Simulation summary

According to r²SCAN, the (0001) surface of Ca5InAl5 (P-6m2) has an E_ad (intact NH3, r2SCAN) of -0.75 eV.

According to r²SCAN, CaCu9Si2 (I41/amd) has a theoretical density of 6.97 g/cm3, a decomposition energy (negative if stable) of 23 meV per atom, a crystal binding energy relative to isolated atoms of 4.03 eV atom⁻¹ and a total density of states (TDOS) at E_F of 0.40 per eV per atom.

At the HSE06 level, Ba3C3CoN3 (No. 176) shows a computed min. direct gap of 1.79 eV.

According to r²SCAN, the As2Pt2Sr (001) surface (No. 14) has a surface energy per unit area of 0.65 J/m².

According to HSE06, BF48Na8Ni8Tl7 (No. 1) (remark: the magnetic order is undecided) has a net spin moment of 0.00 μB per atom.

At the r²SCAN level, Ba6In4La2O15 (No. 9) shows a theoretical density of 6.33 g/cm3, a decomposition energy (negative if stable) of 32 meV per atom and a crystal binding energy relative to isolated atoms of 5.30 eV atom⁻¹.

At the r²SCAN level, the HfNi2Si (0001) surface (No. 194) (remark: on the Hf side of (0001), next to Hf) shows an adsorption energy ΔE_ads of H2S dissociated into neighboring fragments, calculated with r2SCAN of -3.82 eV.

According to r²SCAN, Ti5Fe3 (Im-3m) has a theoretical density of 5.79 g/cm3, a decomposition energy (negative if stable) of 87 meV per atom, a crystal binding energy relative to isolated atoms of 4.76 eV atom⁻¹ and a total density of states (TDOS) at E_F of 0.72 per eV per atom.

At the r²SCAN, against HSE06's band edges level, a Sc_Pa center in Li3PaS4 (No. 13) shows a donor depth below E_c of 2.13 eV, an acceptor charge transition level referenced to the VBM of 1.30 eV, a depth of the defect's deepest level from the nearer band edge of 1.30 eV, a defect PL peak position of 1.15 eV and a classical carrier capture barrier ΔE_b of 0.50 eV.

According to r²SCAN, the (31-1) surface of Mg6Ag3Cd (P21/m) has an E_vac − E_F of 4.00 eV.

According to r²SCAN, Y15Pt16AgP16 (Fmm2) has a theoretical density of 9.24 g/cm3, a decomposition energy (negative if stable) of 18 meV per atom, a crystal binding energy relative to isolated atoms of 5.80 eV atom⁻¹ and a total density of states (TDOS) at E_F of 0.35 per eV per atom.

According to the study of a defect in HSE06 (with r²SCAN+rVV10's lattice and size correction), a Br_Te center in BeMgTe2 (No. 122) has a donor level below the CBM (HSE06) of 0.31 eV, a defect acceptor ionization energy E_A − E_V calculated with HSE06 of 2.64 eV and a HSE06 ionization energy of the deepest defect level, measured from the nearer band edge of 0.31 eV.

According to r²SCAN, LaMg2 (No. 194) has an E_form of -0.14 eV atom⁻¹.

At the r²SCAN level, the Ge3Ti4V (10-12) surface (No. 162) shows an E_vac − E_F of 4.26 eV.

At the r²SCAN level, Al2Co15Pr2 (No. 166) (remark: 4f moments left out) shows a net spin moment of 1.24 μB per atom.

At the r²SCAN+rVV10 level, MgHg2Se3 (Cc) shows a modulus of rigidity of 14 GPa and a modulus of elasticity of 38 GPa.

At the r²SCAN level, the IS8Si2Tb3 (110) surface (No. 15) shows a surface energy per unit area of 0.39 J/m².

According to HSEsol, Cd8Si8Sb15O (C2) has a computed energy band gap of 0.00 eV.

According to r²SCAN, the Ca3FeO6Rh (12-32) surface (No. 167) has a surface energy per unit area of 1.26 J/m².

At the the study of a defect (r²SCAN+rVV10, against HSE06's band edges) level, interstitial N in CdGa4Sb4S (R3m) shows a defect formation energy E_f (E_F at midgap, most favorable chemical potentials) of 3.20 eV and an energy to form the interstitial from its elemental reservoir at a mid-gap Fermi level of 2.17 eV.

At the r²SCAN, against HSE06's band edges level, a B_i center in BiO19Ta7 (No. 188) shows a depth of the defect's deepest level from the nearer band edge of 0.49 eV.

At the r²SCAN0 level, Ca26NaO27 (No. 225) shows a theoretical density of 3.38 g/cm3 and a decomposition energy (negative if stable) of 37 meV per atom.

At the r²SCANh level, burnt lime (CaO) (without spin polarization) shows an E_form of -3.22 eV atom⁻¹. In experiments on CaO (cubic, Fm-3m), the formation enthalpy is -635.1 kJ/mol (298 K).

At the r²SCAN+rVV10 level, O5SiZn2 (No. 44) shows a modulus of rigidity of 31 GPa and a modulus of elasticity of 84 GPa.